Mo(110) (clean) vs. a-SiO2 (4.1 OH nm⁻²), initial uptake of MoO2Cl2 after the inhibitor benzotriazole (100 Pa; a full layer wherever it stays), precursor partial pressure 10 Pa
functional: transition-state theory on rev-vdW-DF2//r²SCAN+rVV10 (no better than guessing on published processes)
remark: this method missed its lab check on sticking probabilities; first steps on ideal surfaces, not a film's selectivity; one patch of a glass that a learned potential made; the slab has a lower form; this approach missed its lab check on selectivity; uptake on Mo(110) may be too high; uptake on SiO2 may be too low
base-10 logarithm of the uptake rate on Mo(110) relative to SiO2 at 250 °C: 7.8
base-10 logarithm of the uptake rate on Mo(110) relative to SiO2 at 400 °C: 7.0